DFT results

According to SG4, the (100) face of tetragonal PdVNb6 [I4/mmm] (4.6 Å film) (remark: doubtful: it includes the strain energy of another functional's geometry) has a surface energy per unit area of 2.40 J/m^2. At the DFT-HSE06 level, the (11-20) face of rhombohedral InCdSbSe [R3m] (9.0 Å film) shows a surface energy per unit area of 0.32 J/m^2. At the HSE12 level, the (001) surface of IrBiTe [P213] (13.0 Å film) (remark: doubtful: it includes the strain energy of another functional's geometry) shows a surface energy per unit area of 0.97 J/m^2. At the DFT (LDA) level, the (100) face of orthorhombic ZnMgO2 [Pmma] (19.1 Å film) (remark: doubtful: it includes the strain energy of another functional's geometry) shows a surface energy per unit area of 1.08 J/m^2. According to PET-MAD-S 1.6 (machine-learned potential), the (100) surface of TiRh2Sn [I4/mmm] (8.2 Å film) has a surface energy per unit area of 1.84 J/m^2. According to MACE-MPA-0 (machine-learned potential), the (10-10) face of hexagonal NiPdGe [P-62m] (5.4 Å film) has a surface energy per unit area of 1.37 J/m^2. At the DFT-HSE06 level, the (11-20) face of trigonal Ni2LaMgSi2 [P-3m1] (8.2 Å film) (remark: doubtful: it includes the strain energy of another functional's geometry) shows a surface energy per unit area of 1.34 J/m^2. At the DFT-PBEsol level, the (100) face of orthorhombic Cu2SiS3 [Cmc21] (10.8 Å film) shows a surface energy per unit area of 0.26 J/m^2.